Relaxed structures from a DFT study of interstitial H in amorphous In-Si oxide (In:Si = 14:1)

They can include metastable forms and reference structures, such as a clean host or a free molecule. Learned potentials proposed many of the starting structures, and made any amorphous part.

A periodic cell (HIn56O92Si4, charge +1), relaxed in HSE06:
153
Lattice="12.6699 0 0 0 12.6699 0 0 0 12.6699" pbc="T T T"
In 10.837 3.804 0.019
O 6.061 9.607 0.023
O 10.76 1.679 0.118
In 3.013 7.365 0.134
In 1.597 3.73 0.239
O 8.601 10.95 0.155
In 5.129 4.386 0.255
O 7.224 4.226 0.553
O 12.49 4.845 0.717
O 8.489 7.078 0.736
O 3.242 10.258 0.756
In 7.953 9.079 0.877
O 7.919 1.83 1.04
O 4.186 5.991 1.217
O 12.521 9.968 1.259
In 10.674 11.147 1.446
O 4.959 2.716 1.5
H 10.533 6.738 1.648
In 1.53 11.151 1.672
In 4.971 9.97 1.838
O 12.58 12.596 1.761
O 9.814 4.208 1.88
O 1.824 7.315 1.883
In 12.572 8.039 1.885
In 8.006 5.382 2.014
O 1.609 2.822 2.072
In 9.808 1.717 2.176
O 9.635 9.528 2.365
O 10.979 6.766 2.51
O 2.627 0.289 2.635
In 6.663 2.325 2.615
O 6.901 9.656 2.609
O 9.581 12.367 2.636
In 3.449 2.332 2.82
In 3.322 6.349 3.058
O 4.484 8.198 3.102
O 4.93 11.674 3.056
In 0.516 1.306 3.237
O 11.5 2.523 3.183
In 11.46 4.639 3.196
O 7.851 6.858 3.417
O 2.569 10.578 3.505
O 6.919 4.201 3.557
Si 3.467 11.959 3.628
In 9.582 7.917 3.735
In 8.337 10.903 3.658
O 8.459 1.981 3.834
O 3.543 4.373 3.774
O 12.642 8.937 3.834
O 5.185 1.884 4.068
O 0.466 5.499 4.135
In 6.423 8.162 4.18
In 3.338 9.086 4.737
O 0.432 12.333 4.69
O 1.843 2.086 4.76
O 10.088 5.201 4.819
O 7.317 12.273 4.819
In 8.639 3.758 4.937
O 8.223 9.151 4.92
In 5.222 3.807 5.045
In 1.728 4.125 5.078
O 2.698 7.073 5.072
In 0.499 7.426 5.133
In 12.188 10.58 5.122
O 10.024 11.336 5.245
O 3.532 12.45 5.171
O 5.277 9.472 5.338
O 10.709 8.043 5.427
In 9.008 0.601 5.538
In 5.55 0.301 5.59
O 5.7 6.607 5.661
O 1.516 9.446 5.965
O 9.872 2.404 6.074
In 1.599 0.437 6.231
O 6.982 4.327 6.202
O 3.473 4.548 6.355
In 9.559 9.626 6.511
In 10.316 6.349 6.639
O 5.133 2.197 6.657
Si 6.714 5.856 6.744
O 0.503 3.813 6.776
In 3.874 6.586 6.975
O 8.097 6.621 7.037
O 12.588 6.928 7.014
O 11.629 10.289 7.176
O 7.787 0.824 7.299
In 11.444 2.689 7.344
In 5.787 9.627 7.283
O 12.425 0.769 7.418
O 3.609 8.81 7.39
Si 2.241 9.748 7.403
O 5.492 11.679 7.377
O 2.421 11.339 7.515
O 7.93 10.032 7.742
In 3.407 3.058 7.753
O 2.543 1.235 7.926
O 10.912 4.88 7.982
O 5.701 5.806 8.015
O 10.04 8.042 8.042
In 6.553 2.285 8.192
In 0.516 5.292 8.269
In 12.018 8.491 8.486
In 11.658 11.863 8.632
In 7.406 11.977 8.622
O 2.708 6.192 8.68
O 1.355 9.234 8.661
In 3.936 12.341 8.701
O 7.739 3.732 8.908
In 8.148 7.966 8.928
O 6.12 8.43 8.952
O 1.763 3.681 9.22
O 10.692 2.611 9.329
O 4.704 3.4 9.313
O 5.715 0.76 9.381
O 9.653 12.164 9.425
In 9.612 4.397 9.589
O 0.194 6.847 9.675
In 1.247 1.693 9.792
In 6.45 4.981 9.886
In 2.25 7.855 9.9
O 11.563 9.995 9.934
O 4.076 10.712 10.045
O 8.312 6.118 10.069
O 12.29 0.42 10.204
In 3.292 4.773 10.326
O 7.205 10.939 10.386
O 2.984 0.634 10.467
In 10.02 1.245 10.681
In 5.529 9.36 10.703
O 8.851 8.682 10.833
In 9.523 10.61 10.864
In 4.697 1.766 11.044
O 3.896 8.082 11.102
O 10.832 5.34 11.175
O 5.047 5.58 11.17
O 8.057 1.134 11.376
O 6.322 2.964 11.459
O 9.061 3.402 11.575
O 0.641 2.348 11.726
In 12.666 6.379 11.735
In 9.559 6.944 11.673
O 1.262 8.303 11.745
O 1.983 5.646 11.788
In 12.616 9.911 11.756
In 3.364 11.587 11.774
O 3.458 3.327 11.932
O 11.104 11.455 12.119
In 7.011 12.127 12.102
O 1.3 11.589 12.179
O 5.079 0.056 12.318
Si 7.73 2.697 12.267
In 12.548 0.519 12.376
O 11.389 7.793 12.61

A periodic cell (HIn56O92Si4, charge +1), relaxed in r2SCAN:
153
Lattice="12.6699 0 0 0 12.6699 0 0 0 12.6699" pbc="T T T"
In 10.828 3.775 0.001
O 10.786 1.645 0.118
O 8.642 10.958 0.129
In 1.601 3.802 0.24
In 2.948 7.623 0.214
In 5.119 4.53 0.295
O 7.074 5.11 0.285
O 3.216 10.046 0.722
O 12.443 4.869 0.786
O 8.862 7.169 0.83
In 8.006 9.12 0.879
O 7.949 2.021 0.994
O 3.954 6.032 1.184
O 12.438 9.951 1.224
H 9.728 7.163 1.341
In 10.648 11.207 1.412
O 5.027 2.778 1.485
In 1.485 11.046 1.706
O 12.566 12.57 1.788
O 9.747 4.118 1.851
O 1.701 7.444 1.921
In 12.383 8.02 1.89
In 4.964 9.93 1.853
O 1.608 2.824 2.042
In 7.95 5.313 2.034
In 9.844 1.78 2.189
O 9.646 9.544 2.382
O 10.886 6.772 2.485
O 2.631 0.292 2.592
In 6.665 2.227 2.634
O 6.902 9.611 2.594
O 9.537 12.414 2.612
In 3.466 2.346 2.766
In 11.478 4.762 3.048
O 4.951 11.7 2.963
In 3.167 6.356 3.053
O 4.46 8.17 3.094
In 0.527 1.323 3.233
O 11.539 2.597 3.185
O 7.837 6.845 3.384
O 6.911 4.149 3.549
O 2.608 10.579 3.465
Si 3.497 11.977 3.579
O 3.541 4.368 3.74
In 8.355 10.865 3.66
O 8.457 1.966 3.83
In 9.611 7.842 3.77
O 12.647 9.013 3.806
O 5.17 1.849 4.061
O 0.523 5.536 4.077
In 6.412 8.113 4.18
O 1.896 2.079 4.745
In 3.331 9.086 4.739
O 0.455 12.35 4.672
O 10.09 5.237 4.797
O 7.305 12.243 4.778
In 8.666 3.763 4.929
O 8.231 9.102 4.931
In 5.208 3.805 5.027
In 1.729 4.126 5.046
O 2.685 7.081 5.088
In 0.466 7.458 5.095
In 12.176 10.608 5.097
O 3.562 12.415 5.142
O 10.017 11.337 5.232
O 5.292 9.501 5.29
In 8.996 0.594 5.509
O 10.759 8.059 5.459
In 5.572 0.305 5.621
O 5.714 6.585 5.692
O 1.514 9.475 5.958
O 9.878 2.391 6.071
In 1.654 0.425 6.214
O 6.991 4.28 6.211
O 3.482 4.565 6.337
In 9.569 9.617 6.516
O 5.073 2.202 6.646
In 10.334 6.332 6.642
O 0.557 3.781 6.77
Si 6.722 5.806 6.778
In 3.895 6.59 6.978
O 8.111 6.581 7.039
O 12.602 6.907 6.995
O 7.681 0.846 7.209
In 5.789 9.631 7.247
O 11.641 10.267 7.153
In 11.485 2.665 7.306
O 12.465 0.747 7.401
O 3.617 8.83 7.375
Si 2.244 9.767 7.398
O 5.482 11.682 7.39
O 2.43 11.36 7.521
O 7.926 10.029 7.737
In 3.378 3.089 7.755
O 2.549 1.24 7.948
O 10.944 4.834 7.964
O 5.72 5.73 8.054
O 10.039 8.021 8.068
In 6.49 2.322 8.18
In 0.536 5.286 8.259
In 12.037 8.472 8.458
In 11.692 11.834 8.591
In 7.405 12.013 8.605
O 2.701 6.191 8.658
O 1.359 9.254 8.663
In 3.945 12.364 8.732
In 8.118 7.943 8.886
O 6.082 8.37 8.888
O 7.743 3.684 8.959
O 1.763 3.691 9.229
O 10.748 2.539 9.307
O 4.703 3.338 9.348
O 9.655 12.139 9.336
O 5.752 0.755 9.43
In 9.645 4.314 9.559
O 0.19 6.85 9.66
In 1.251 1.694 9.781
In 2.27 7.851 9.893
O 11.504 9.982 9.896
In 6.509 4.953 10.007
O 8.372 6.088 10.015
O 4.089 10.706 10.045
O 12.332 0.369 10.211
In 3.282 4.787 10.333
O 7.2 10.882 10.325
O 2.978 0.629 10.511
In 10.184 1.11 10.671
In 5.541 9.312 10.655
In 9.496 10.579 10.8
O 8.698 8.665 10.881
In 4.694 1.794 11.097
O 5 5.62 11.11
O 3.913 8.092 11.11
O 10.858 5.277 11.155
O 8.126 0.895 11.342
O 9.067 3.286 11.512
In 9.598 6.931 11.547
O 6.405 2.927 11.56
O 0.63 2.39 11.719
In 12.665 6.397 11.729
O 1.266 8.347 11.704
In 12.537 9.884 11.736
O 1.941 5.661 11.773
In 3.35 11.537 11.789
O 3.484 3.359 11.97
Si 7.833 2.366 12.06
O 11.087 11.522 12.057
In 6.902 11.922 12.104
O 1.31 11.553 12.237
O 5.043 0.042 12.366
In 12.627 0.534 12.418
O 11.362 7.908 12.391
O 6.104 9.716 12.662

A periodic cell (HIn56O92Si4, charge +1), relaxed in HSE06:
153
Lattice="12.6699 0 0 0 12.6699 0 0 0 12.6699" pbc="T T T"
In 10.776 3.802 0.019
O 10.79 1.667 0.091
O 8.626 10.96 0.11
In 1.594 3.754 0.23
In 2.929 7.443 0.159
In 5.144 4.493 0.276
O 7.079 5.092 0.321
O 12.447 4.838 0.712
O 3.236 10.179 0.739
O 8.853 7.225 0.8
In 7.991 9.156 0.905
O 7.962 2.032 1.007
O 3.99 5.98 1.2
H 9.71 7.228 1.302
O 12.476 9.934 1.256
In 10.679 11.188 1.433
O 5.037 2.78 1.504
In 1.506 11.078 1.677
In 4.957 9.955 1.845
O 12.585 12.576 1.775
O 9.741 4.151 1.868
O 1.732 7.391 1.907
In 12.431 8.005 1.913
O 1.63 2.831 2.052
In 7.943 5.333 2.056
In 9.846 1.769 2.188
O 9.639 9.567 2.383
O 10.91 6.784 2.494
O 2.632 0.31 2.61
In 6.676 2.252 2.641
O 6.893 9.668 2.6
O 9.555 12.408 2.596
In 3.478 2.357 2.766
O 4.926 11.687 3.015
O 11.54 2.601 3.145
In 11.441 4.769 3.094
In 3.22 6.356 3.057
O 4.473 8.189 3.088
In 0.528 1.331 3.224
O 7.84 6.899 3.349
O 2.574 10.589 3.479
O 6.927 4.154 3.562
Si 3.467 11.978 3.597
In 9.62 7.871 3.748
In 8.359 10.9 3.671
O 8.463 1.965 3.829
O 3.544 4.372 3.768
O 12.63 8.982 3.849
O 5.172 1.866 4.061
O 0.492 5.514 4.116
In 6.421 8.153 4.175
In 3.33 9.089 4.721
O 0.432 12.356 4.684
O 1.848 2.083 4.76
O 10.067 5.221 4.809
O 7.306 12.273 4.803
In 8.659 3.748 4.94
O 8.235 9.131 4.905
In 5.211 3.799 5.038
In 1.72 4.118 5.06
O 2.693 7.082 5.073
In 0.48 7.436 5.111
In 12.194 10.604 5.113
O 10.014 11.349 5.242
O 3.535 12.433 5.153
O 5.273 9.478 5.315
In 8.995 0.596 5.542
O 10.716 8.046 5.46
In 5.542 0.296 5.594
O 5.707 6.602 5.673
O 1.542 9.463 5.959
O 9.886 2.388 6.06
In 1.624 0.435 6.22
O 6.985 4.309 6.195
O 3.475 4.541 6.35
In 9.568 9.616 6.499
In 10.317 6.338 6.641
O 5.12 2.19 6.651
O 0.518 3.799 6.772
Si 6.713 5.833 6.754
In 3.882 6.578 6.971
O 8.097 6.605 7.032
O 12.595 6.917 6.998
O 11.639 10.276 7.153
O 7.763 0.838 7.286
In 11.47 2.669 7.316
In 5.773 9.631 7.262
O 12.455 0.751 7.418
O 3.623 8.808 7.397
Si 2.257 9.75 7.402
O 5.491 11.684 7.378
O 2.439 11.34 7.531
O 7.921 10.021 7.709
In 3.406 3.06 7.755
O 2.558 1.228 7.931
O 10.914 4.854 7.965
O 5.706 5.762 8.026
O 10.041 8.033 8.055
In 6.517 2.288 8.201
In 0.526 5.287 8.252
In 12.031 8.473 8.463
In 11.692 11.831 8.605
In 7.412 11.979 8.6
O 2.697 6.18 8.658
O 1.362 9.222 8.651
In 3.952 12.345 8.724
In 8.127 7.972 8.876
O 6.097 8.398 8.909
O 7.715 3.706 8.954
O 1.767 3.668 9.213
O 10.704 2.566 9.29
O 4.707 3.334 9.339
O 5.747 0.745 9.421
O 9.675 12.131 9.372
In 9.617 4.34 9.555
O 0.182 6.83 9.656
In 1.269 1.674 9.781
In 6.486 5.002 9.95
In 2.264 7.835 9.885
O 11.551 9.986 9.905
O 8.347 6.114 10.011
O 4.093 10.707 10.056
O 12.304 0.397 10.201
In 3.275 4.75 10.325
O 7.193 10.874 10.315
O 2.997 0.623 10.483
In 10.167 1.148 10.65
In 5.516 9.306 10.671
O 8.762 8.685 10.819
In 9.531 10.588 10.823
In 4.703 1.784 11.084
O 4.989 5.588 11.1
O 3.892 8.078 11.118
O 10.812 5.291 11.158
O 8.132 0.904 11.355
O 9.052 3.291 11.51
In 9.598 6.96 11.532
O 6.397 2.907 11.582
O 0.698 2.316 11.722
In 12.648 6.366 11.717
O 1.272 8.301 11.705
O 1.942 5.631 11.766
In 12.556 9.845 11.758
In 3.345 11.56 11.778
O 3.491 3.342 11.966
Si 7.831 2.369 12.074
O 11.105 11.47 12.092
In 6.905 11.925 12.068
O 1.294 11.542 12.198
O 5.059 0.041 12.34
In 12.601 0.506 12.396
O 11.382 7.89 12.398
O 6.102 9.693 12.664

A periodic cell (HIn56O92Si4, charge +1), relaxed in r2SCAN:
153
Lattice="12.6699 0 0 0 12.6699 0 0 0 12.6699" pbc="T T T"
In 1.606 3.562 0.083
In 10.761 3.864 0.198
In 2.947 7.745 0.206
In 0.141 0.869 0.338
O 10.849 1.81 0.448
In 4.992 4.55 0.359
O 12.651 4.732 0.599
O 8.407 7.056 0.663
O 3.229 10 0.743
In 8.054 9.072 0.813
O 12.37 10.01 0.875
O 7.856 1.788 1.039
O 6.922 4.293 0.989
O 3.932 6.132 1.176
In 10.652 11.247 1.289
O 4.688 2.747 1.431
O 1.379 2.279 1.695
In 12.246 8.08 1.727
O 1.623 7.54 1.821
In 1.404 10.867 1.811
In 5.002 9.883 1.866
O 9.747 4.187 2.018
In 8.038 5.494 2.082
O 12.456 12.392 2.106
In 9.737 1.775 2.315
O 9.703 9.52 2.28
In 6.531 2.581 2.461
O 9.464 12.37 2.538
O 6.956 9.556 2.559
O 2.581 0.188 2.68
O 11.026 6.72 2.663
In 3.284 2.227 2.823
In 3.044 6.387 3.012
O 4.941 11.616 2.999
O 4.479 8.146 3.123
O 11.472 2.591 3.373
In 11.382 4.746 3.362
In 0.374 1.24 3.455
O 2.592 10.511 3.544
O 7.934 6.832 3.566
In 8.364 10.866 3.61
Si 3.493 11.902 3.615
O 3.381 4.352 3.66
In 9.686 7.917 3.71
O 12.636 9.124 3.66
O 6.831 4.254 3.761
O 8.353 2.009 3.881
O 5.156 1.881 3.981
O 0.527 5.549 4.111
In 6.451 8.1 4.193
O 1.9 2.106 4.68
In 3.378 9.049 4.797
O 7.318 12.161 4.819
O 8.282 9.134 4.909
O 0.381 12.397 4.937
In 5.144 3.797 5.009
O 10.056 5.159 4.999
In 0.377 7.521 5.04
In 8.561 3.741 5.051
In 1.734 4.167 5.089
O 2.631 7.082 5.056
In 12.142 10.589 5.08
O 10.045 11.357 5.207
O 3.592 12.399 5.161
O 5.353 9.479 5.298
O 10.816 8.092 5.443
In 8.978 0.593 5.482
In 5.604 0.349 5.558
O 5.716 6.562 5.728
O 1.433 9.459 5.946
O 9.866 2.361 6.143
In 1.764 0.403 6.278
O 3.507 4.582 6.325
O 6.939 4.229 6.398
In 9.56 9.64 6.514
O 5.022 2.215 6.605
In 10.36 6.34 6.716
O 0.548 3.794 6.764
Si 6.699 5.797 6.841
In 3.89 6.627 6.947
O 12.567 6.902 6.99
O 7.637 0.88 7.13
O 8.102 6.563 7.073
In 5.88 9.68 7.235
O 11.607 10.28 7.167
O 3.594 8.834 7.271
In 11.449 2.711 7.392
Si 2.203 9.746 7.369
O 5.495 11.704 7.388
O 2.462 11.326 7.506
O 12.6 0.953 7.617
In 3.387 3.127 7.789
O 7.975 10.114 7.766
O 2.671 1.229 7.944
In 6.506 2.389 8.068
O 10.95 4.776 8.071
O 5.723 5.802 8.137
O 10.016 8.025 8.065
In 0.569 5.291 8.241
In 12 8.504 8.511
In 11.673 11.903 8.489
O 2.701 6.216 8.612
O 1.346 9.21 8.64
In 7.402 12.106 8.595
In 3.986 12.341 8.762
In 8.1 7.816 8.924
O 6.104 8.438 8.896
O 7.801 3.581 9.035
O 1.802 3.69 9.243
O 4.764 3.432 9.335
O 5.794 0.826 9.368
O 9.717 12.21 9.352
O 10.825 2.393 9.506
In 1.255 1.511 9.665
In 9.669 4.184 9.681
O 0.146 6.848 9.661
In 2.196 7.811 9.934
O 0.443 12.251 9.907
In 6.535 4.881 10.002
O 11.4 9.963 9.981
O 8.389 6.005 10.081
O 4.088 10.783 10.159
In 3.365 4.916 10.279
O 7.223 10.945 10.313
O 3.086 0.697 10.53
In 9.421 10.49 10.589
In 5.536 9.374 10.66
O 8.684 8.589 10.853
In 10.243 1.03 10.953
In 4.76 1.833 11.042
O 3.874 8.166 11.081
O 10.797 5.192 11.216
O 5.125 5.633 11.209
O 8.153 0.936 11.368
In 0.134 10.773 11.366
O 0.521 2.249 11.505
O 2.057 6.095 11.539
O 6.406 2.957 11.569
In 12.655 6.097 11.63
O 1.143 8.862 11.554
O 9.028 3.327 11.712
In 9.594 6.904 11.667
H 0.267 8.467 11.797
O 3.426 3.472 11.854
In 3.46 11.68 11.932
O 11.248 12.131 12.033
Si 7.795 2.367 12.166
In 7.018 11.941 12.152
O 5.177 0.129 12.387
O 11.507 7.627 12.41
O 8.846 10.877 12.645
O 1.505 11.928 12.592
O 6.15 9.841 12.653

A periodic cell (HIn56O92Si4, charge +1), relaxed in HSE06:
153
Lattice="12.6699 0 0 0 12.6699 0 0 0 12.6699" pbc="T T T"
In 1.599 3.492 0.053
In 10.752 3.87 0.201
In 2.937 7.737 0.193
In 0.123 0.852 0.336
In 4.968 4.56 0.347
O 10.843 1.819 0.441
O -0.001 4.686 0.517
O 8.419 7.088 0.65
O 3.243 10.016 0.737
In 8.055 9.09 0.835
O 12.387 10.009 0.913
O 6.874 4.345 1.024
O 7.857 1.848 1.079
O 3.942 6.156 1.167
In 10.659 11.237 1.293
O 4.659 2.786 1.453
O 1.372 2.258 1.687
In 12.273 8.074 1.741
O 1.638 7.531 1.823
In 1.428 10.897 1.787
In 5.005 9.889 1.855
O 9.754 4.234 2.008
In 8.049 5.524 2.057
O 12.468 12.398 2.107
In 9.726 1.772 2.317
O 9.694 9.539 2.288
In 6.504 2.631 2.459
O 9.47 12.368 2.522
O 6.952 9.592 2.555
O 2.596 0.189 2.669
O 11.042 6.739 2.686
In 3.266 2.235 2.83
In 3.078 6.394 3.005
O 4.932 11.595 3.017
O 4.49 8.162 3.119
O 11.46 2.602 3.344
In 11.346 4.756 3.398
In 0.351 1.25 3.454
O 7.927 6.872 3.522
O 2.574 10.514 3.54
In 8.364 10.892 3.618
Si 3.484 11.898 3.611
O 3.364 4.368 3.675
In 9.687 7.936 3.704
O 12.601 9.101 3.711
O 6.828 4.246 3.791
O 8.377 2.012 3.899
O 5.139 1.897 3.976
O 0.485 5.531 4.157
In 6.456 8.123 4.186
O 1.876 2.112 4.662
In 3.372 9.046 4.784
O 7.32 12.194 4.825
O 8.279 9.158 4.888
In 5.144 3.794 5.018
O 10.024 5.154 5.016
O 2.634 7.083 5.038
In 0.365 7.506 5.05
O 0.365 12.412 4.952
In 8.552 3.728 5.07
In 1.724 4.163 5.097
In 12.144 10.599 5.091
O 10.044 11.366 5.212
O 3.582 12.404 5.153
O 5.336 9.447 5.317
In 5.588 0.351 5.528
In 8.985 0.6 5.502
O 10.771 8.068 5.457
O 5.712 6.56 5.725
O 1.458 9.454 5.945
O 9.887 2.358 6.149
In 1.764 0.387 6.277
O 3.508 4.554 6.328
O 6.944 4.239 6.409
In 9.559 9.632 6.5
O 5.068 2.202 6.606
In 10.347 6.335 6.726
O 0.521 3.804 6.764
Si 6.692 5.804 6.839
In 3.884 6.614 6.935
O 12.553 6.904 6.989
O 8.089 6.574 7.082
O 7.709 0.874 7.185
In 5.881 9.678 7.236
O 11.604 10.286 7.165
O 3.6 8.811 7.285
In 11.438 2.712 7.426
Si 2.218 9.727 7.371
O 5.502 11.704 7.372
O 2.478 11.307 7.509
O 12.603 0.962 7.664
O 7.972 10.123 7.726
In 3.417 3.106 7.792
O 2.69 1.215 7.914
In 6.537 2.363 8.078
O 10.928 4.776 8.082
O 5.711 5.816 8.13
O 10.015 8.029 8.062
In 0.57 5.291 8.226
In 11.995 8.501 8.508
In 11.687 11.889 8.505
O 2.694 6.205 8.598
O 1.348 9.183 8.628
In 7.403 12.077 8.577
In 4.004 12.332 8.75
In 8.11 7.809 8.927
O 6.133 8.466 8.907
O 7.782 3.589 9.054
O 1.816 3.668 9.22
O 4.77 3.421 9.333
O 5.805 0.814 9.361
O 9.758 12.204 9.384
O 10.786 2.404 9.529
In 1.273 1.472 9.643
O 0.136 6.83 9.646
In 9.648 4.195 9.696
In 2.186 7.791 9.928
O 0.477 12.209 9.893
In 6.518 4.902 9.979
O 11.412 9.954 9.984
O 8.369 6.012 10.09
O 4.123 10.802 10.166
In 3.344 4.895 10.268
O 7.252 10.943 10.298
O 3.112 0.697 10.504
In 9.44 10.486 10.592
In 5.523 9.363 10.663
O 8.733 8.586 10.817
In 10.239 1.027 10.965
In 4.779 1.828 11.023
O 3.852 8.184 11.076
O 10.772 5.207 11.227
O 5.099 5.609 11.187
O 8.168 0.935 11.427
In 0.142 10.766 11.363
O 0.538 2.181 11.481
O 2.053 6.116 11.503
O 1.127 8.858 11.547
O 6.399 2.943 11.604
In 12.653 6.087 11.612
O 9.01 3.346 11.732
In 9.605 6.921 11.667
O 3.417 3.466 11.846
H 0.262 8.457 11.805
In 3.467 11.692 11.918
O 11.263 12.126 12.044
In 7.018 11.923 12.118
Si 7.795 2.375 12.191
O 5.189 0.119 12.369
O 11.533 7.607 12.429
O 6.16 9.833 12.641
O 8.85 10.864 12.635
O 1.513 11.928 12.576

A periodic cell (HIn56O92Si4, charge -1), relaxed in r2SCAN:
153
Lattice="12.6699 0 0 0 12.6699 0 0 0 12.6699" pbc="T T T"
In 10.904 3.746 0.024
O 8.653 10.925 0.089
In 1.641 3.786 0.224
In 2.944 7.612 0.203
In 5.048 4.494 0.384
O 8.325 7.037 0.566
O 12.526 4.877 0.732
O 3.215 10.058 0.693
In 7.995 9.052 0.809
O 7.821 1.716 0.897
O 7.003 4.259 1.009
O 3.879 6.003 1.233
O 12.443 9.944 1.195
O 4.802 2.684 1.439
In 10.64 11.157 1.394
In 1.482 11.053 1.712
In 4.96 9.85 1.822
O 12.563 12.546 1.796
O 1.557 2.65 1.934
O 9.894 4.043 1.93
O 1.672 7.531 1.875
In 12.321 8.009 1.87
In 8.236 5.458 1.99
In 9.617 1.629 2.065
O 9.645 9.473 2.296
O 2.673 0.183 2.544
In 6.601 2.587 2.479
O 10.904 6.705 2.538
O 6.902 9.508 2.554
O 9.399 12.274 2.565
H 11.232 1.802 2.72
In 3.386 2.248 2.86
O 4.989 11.589 2.963
In 2.964 6.323 3.092
O 4.461 8.117 3.085
In 11.531 4.834 3.232
In 0.403 1.397 3.273
O 7.92 6.815 3.445
O 2.619 10.51 3.451
Si 3.53 11.895 3.547
In 8.261 10.812 3.618
O 3.406 4.337 3.726
In 9.662 7.885 3.732
O 8.366 2.014 3.757
O 6.821 4.264 3.779
O 12.576 9.082 3.785
O 5.22 1.877 4.014
O 0.723 5.798 4.012
O 12.368 3.207 4.165
In 6.42 8.026 4.155
O 0.457 12.394 4.645
O 2.096 1.987 4.73
In 3.413 9.098 4.745
O 7.295 12.172 4.824
O 10.043 5.232 4.865
O 8.243 9.095 4.91
In 5.123 3.813 5.039
In 8.574 3.776 4.955
In 1.532 4.024 4.95
In 0.506 7.594 5.129
In 12.127 10.683 5.06
O 3.603 12.323 5.114
O 2.75 7.158 5.15
O 10.014 11.359 5.2
O 5.375 9.45 5.283
In 8.954 0.609 5.432
O 10.765 8.078 5.461
In 5.571 0.356 5.562
O 5.745 6.548 5.723
O 1.526 9.521 5.939
O 9.842 2.389 6.024
In 1.698 0.431 6.184
O 3.483 4.602 6.323
O 6.967 4.222 6.401
In 9.565 9.645 6.495
O 4.991 2.194 6.633
In 10.326 6.361 6.645
Si 6.723 5.79 6.84
O 0.662 3.759 6.867
In 3.896 6.607 6.955
O 12.623 6.933 6.998
O 8.116 6.573 7.076
O 11.648 10.287 7.124
O 7.657 0.893 7.158
In 11.497 2.702 7.2
In 5.84 9.673 7.235
O 12.449 0.764 7.317
O 3.644 8.9 7.362
Si 2.257 9.806 7.377
O 5.476 11.711 7.376
O 2.412 11.403 7.516
In 3.305 3.145 7.738
O 7.947 10.089 7.728
O 2.518 1.275 7.963
O 10.968 4.858 7.95
In 6.484 2.405 8.081
O 5.736 5.807 8.129
O 10.04 8.051 8.052
In 0.553 5.311 8.276
In 12.04 8.494 8.447
In 11.725 11.864 8.542
O 1.371 9.273 8.632
In 7.393 12.085 8.588
O 2.746 6.24 8.676
In 3.944 12.406 8.717
In 8.136 7.931 8.909
O 6.115 8.433 8.898
O 7.795 3.614 9.033
O 10.774 2.574 9.256
O 4.71 3.434 9.301
O 1.791 3.752 9.295
O 9.683 12.151 9.278
O 5.727 0.834 9.364
In 9.681 4.341 9.58
O 0.197 6.877 9.659
In 1.254 1.745 9.793
In 2.285 7.903 9.887
O 11.543 10.014 9.87
In 6.528 4.913 9.989
O 8.383 6.08 10.044
O 4.051 10.734 10.035
O 12.359 0.379 10.175
In 3.366 4.882 10.338
O 7.208 10.955 10.316
O 2.98 0.667 10.513
In 10.207 1.125 10.588
In 5.534 9.378 10.645
O 8.793 8.68 10.822
In 9.509 10.606 10.755
In 4.703 1.828 11.056
O 3.946 8.071 11.1
O 8.138 0.976 11.192
O 10.876 5.278 11.177
O 5.141 5.608 11.25
O 6.396 2.966 11.523
O 9.022 3.409 11.643
In 9.598 6.934 11.641
O 0.581 2.416 11.714
In 0.016 6.398 11.723
O 1.272 8.382 11.675
In 12.562 9.921 11.717
O 1.996 5.726 11.754
In 3.368 11.584 11.805
O 3.471 3.393 11.893
Si 7.816 2.385 12.039
O 11.094 11.522 12.043
In 6.963 11.994 12.129
O 1.318 11.584 12.226
O 5.079 0.076 12.3
In 12.618 0.542 12.431
O 11.369 7.885 12.427
O 6.092 9.782 12.634
O 10.746 1.618 12.66
